DFT results

amorphous phase of InGaZnO$_{4}$ (270 K/ps quench), In atom (bonded to 6 O; 3.93 Å from the defect) at an O vacancy (charge 0; the missing O was bonded to 1 In, 1 Ga and 2 Zn; nearest metals Ga at 1.5 Å, In at 1.9 Å, Zn at 2.2 Å, Zn at 2.5 Å and In at 3.5 Å) by r²SCAN (remark: not checked against measurements; a learned potential made the glass; with the core hole its sign may differ) -> initial-state In 1s binding-energy shift (relative to its element's mean in the defect-free film) 0.44 eV, initial-state In 1s binding-energy shift (relative to the same atom without the defect) -0.06 eV